First-principles data

crystal	symmetry	functional	rigidity modulus [GPa]	modulus of elasticity [GPa]
Ag3SnAs7	P21/m	r2SCAN	25	65
In5Sn2Bi5	C2/m	r2SCAN+rVV10	6	18
monoclinic Mn-Ir compound MnIr2	No. 8	r2SCAN	136	347
monoclinic zirconium niobium selenide ZrNbSe4	No. 10	r2SCAN+rVV10	28	68